Calculated properties

r2SCAN+rVV10 with HSE06 band edges predicts that rhombohedral Ba2PCl (0001) grown on rhombohedral Al2O3 (0001) has a valence band lineup (Ba2PCl measured from Al2O3) of 4.70 eV and a conduction band lineup (Ba2PCl measured from Al2O3) of -1.68 eV. r2SCAN+rVV10 with HSE06 band edges gives rhombohedral RbErO2 (10-11) grown on tetragonal AgAlSe2 (110), coincidence cell 2 (remark: 4f levels left out) a valence band lineup (RbErO2 measured from AgAlSe2) of -0.762 eV and a conduction band lineup (RbErO2 measured from AgAlSe2) of 2.01 eV.